Calculated properties

Q: What does DFT (PBEsol) give for the (100) surface of Ge9C (Imm2) (7.7 Å film)?
A: The electronic DOS in a window of about ±0.2 eV centered on the Fermi energy is 0.137 states/eV per atom.

Q: What does HSE12s give for C1 Si4 (101) (I4$_1$/amd) (10.4 Å thick film)?
A: The electronic DOS in a window of about ±0.2 eV centered on the Fermi energy is 0.242 states/eV per atom.

Q: What does MS1 give for Au1 Nb1 Pt1 (001) (Cmcm) (4.6 Å thick film)?
A: The electronic DOS in a window of about ±0.2 eV centered on the Fermi energy is 0.900 states/eV per atom.

Task: estimate the WC result for the (110) surface of Ti5Mn4Cu (P4/mmm) (8.4 Å film) (remark: doubtful).
Answer: electronic DOS in a window of about ±0.2 eV centered on the Fermi energy 1.156 states/eV per atom, spin polarisation of the electronic states near the Fermi level -41.08 % and maximum atom-resolved spin moment 2.850 μB

Task: estimate the r²SCAN-L result for Pd2 Ru1 Sc3 (110) (P4/mmm) (9.1 Å thick film).
Answer: electronic DOS in a window of about ±0.2 eV centered on the Fermi energy 0.669 states/eV per atom

Q: What does DFT (PBEsol) give for P1 Sb1 Zr2 (P6$_3$/mmc)?
A: The electronic DOS in a window of about ±0.2 eV centered on the Fermi energy is 0.242 states/eV per atom.

Q: What does HSE06 hybrid DFT give for Ir1 Pd1 Rh1 (10-10) (P-3m1) (9.4 Å thick film)?
A: The electronic DOS in a window of about ±0.2 eV centered on the Fermi energy is 0.893 states/eV per atom.

Task: estimate the EV93 result for Sn2 Ta1 Ti3 (10-10) (P-3m1) (12.1 Å thick film).
Answer: electronic DOS in a window of about ±0.2 eV centered on the Fermi energy 0.939 states/eV per atom

Task: estimate the vdW-DF-C09 result for Co1 Ni1 Ti1 Zn1 (100) (I-4m2) (5.8 Å thick film).
Answer: electronic DOS in a window of about ±0.2 eV centered on the Fermi energy 0.997 states/eV per atom

Q: What does WC give for the (001) surface of V4GaS8 (F-43m) (14.3 Å film)?
A: The electronic DOS in a window of about ±0.2 eV centered on the Fermi energy is 0.604 states/eV per atom.

Q: What does PBEsol+D3(BJ) give for the (110) surface of AuSn (P4/mmm) (19.5 Å film)?
A: The electronic DOS in a window of about ±0.2 eV centered on the Fermi energy is 0.412 states/eV per atom.

Task: estimate the r2SCAN meta-GGA result for the (001) surface of Ta2WMo8 (C2/m) (6.8 Å film).
Answer: electronic DOS in a window of about ±0.2 eV centered on the Fermi energy 0.976 states/eV per atom

Q: What does TASK give for the (100) surface of UOS (P4/nmm) (9.4 Å film) (remark: doubtful)?
A: The electronic DOS in a window of about ±0.2 eV centered on the Fermi energy is 0.531 states/eV per atom and the spin polarisation of the electronic states near the Fermi level is 100 %.

Q: What does HSE06 hybrid DFT give for Mo4 V1 (0001) (R-3m) (17.9 Å thick film)?
A: The electronic DOS in a window of about ±0.2 eV centered on the Fermi energy is 0.539 states/eV per atom.

Q: What does r²SCAN+SOC give for La2 O2 Sb1 (101) (I4/mmm) (7.7 Å thick film) (remark: doubtful: the cells may differ in a second way, such as a distortion that only some of them made, so their differences needn't come from the stated change)?
A: The electronic DOS in a window of about ±0.2 eV centered on the Fermi energy is 0.248 states/eV per atom.

Task: estimate the rev-vdW-DF2 result for C4 Nb2 Ta1 W1 (R3m).
Answer: electronic DOS in a window of about ±0.2 eV centered on the Fermi energy 0.349 states/eV per atom

Task: estimate the r2SCAN meta-GGA result for Mo3 W4 (C2/m).
Answer: electronic DOS in a window of about ±0.2 eV centered on the Fermi energy 0.465 states/eV per atom

Q: What does r2SCAN meta-GGA give for ThCd2 (P6/mmm) (remark: doubtful)?
A: The electronic DOS in a window of about ±0.2 eV centered on the Fermi energy is 0.812 states/eV per atom and the average electron speed at the Fermi level is 4.409 10⁵ m/s.

Task: estimate the r2SCAN meta-GGA result for the (110) surface of HfAlC2 (P4/mmm) (6.8 Å film).
Answer: electronic DOS in a window of about ±0.2 eV centered on the Fermi energy 0.606 states/eV per atom

Task: estimate the r2SCAN meta-GGA result for Cu4 Ga2 Sc1 Zr1 (P-6m2).
Answer: electronic DOS in a window of about ±0.2 eV centered on the Fermi energy 0.385 states/eV per atom

Q: What does HSE06 hybrid DFT give for La2 P1 Sb2 Sc2 (100) (I4/mmm) (9.6 Å thick film)?
A: The electronic DOS in a window of about ±0.2 eV centered on the Fermi energy is 0.844 states/eV per atom.

Q: What does r2SCAN meta-GGA give for Ir1 La4 Ru1 (100) (Cmmm) (18.8 Å thick film)?
A: The electronic DOS in a window of about ±0.2 eV centered on the Fermi energy is 0.647 states/eV per atom.

Q: What does HISS give for In1 Sc1 Zn1 (11-20) (P6$_3$mc) (8.9 Å thick film)?
A: The electronic DOS in a window of about ±0.2 eV centered on the Fermi energy is 0.397 states/eV per atom.

Task: estimate the DFT (PBEsol) result for N3 Y2 Zr2 (001) (C2/m) (5.5 Å thick film).
Answer: electronic DOS in a window of about ±0.2 eV centered on the Fermi energy 0.968 states/eV per atom

Task: estimate the r2SCAN meta-GGA result for a (110) film of Ga2 Ir1 Sc1 (roughly 8 angstroms thick, using the ordered phase's crystallographic axes, outermost scandium atoms replaced by magnesium).
Answer: electronic DOS in a window of about ±0.2 eV centered on the Fermi energy 0.337 states/eV per atom

Q: What does r2SCAN meta-GGA give for Al5 Ni4 Ti1 (110) (P4/mmm) (4.0 Å thick film)?
A: The electronic DOS in a window of about ±0.2 eV centered on the Fermi energy is 0.549 states/eV per atom, the spin polarisation of the electronic states near the Fermi level is 9.89 % and the maximum atom-resolved spin moment is 0.802 μB.

Q: What does DFT (PBEsol) give for As2 Ge1 Hf6 (10-10) (P-62m) (12.4 Å thick film)?
A: The electronic DOS in a window of about ±0.2 eV centered on the Fermi energy is 0.778 states/eV per atom.

Q: What does HSE06 hybrid DFT give for a (11-20) film of Cu1 La2 Ni1 O6 (with a thickness of about 11 Å)?
A: The electronic DOS in a window of about ±0.2 eV centered on the Fermi energy is 0.180 states/eV per atom.

Q: What does DFT (PBEsol) give for the (10-11) surface of VW8Mo4 (R-3m) (7.6 Å film)?
A: The electronic DOS in a window of about ±0.2 eV centered on the Fermi energy is 0.883 states/eV per atom.

Task: estimate the DFT (PBEsol) result for Mo1 Ta3 (010) (Immm) (9.2 Å thick film).
Answer: electronic DOS in a window of about ±0.2 eV centered on the Fermi energy 1.065 states/eV per atom

Q: What does r²SCAN-L give for Ca1 Ga2 Ge2 Sr2 (Immm)?
A: The electronic DOS in a window of about ±0.2 eV centered on the Fermi energy is 0.273 states/eV per atom.

Q: What does mTASK give for Ag2 Ga2 Mg1 Sr1 (11-20) (P-3m1) (9.0 Å thick film) (remark: doubtful)?
A: The electronic DOS in a window of about ±0.2 eV centered on the Fermi energy is 0.436 states/eV per atom.